First-principles data

We ran r2SCAN on VNbGeC [P3̄m1] and found that its phonon-limited resistivity at 300 K along the best direction in r2SCAN, with any correction for spin-orbit coupling is 27.25 μΩ cm.
When B11 AgZr [P4/nmm] is calculated with r2SCAN, the phonon-limited resistivity at 300 K along the best direction in r2SCAN, with any correction for spin-orbit coupling is 15.29 μΩ cm.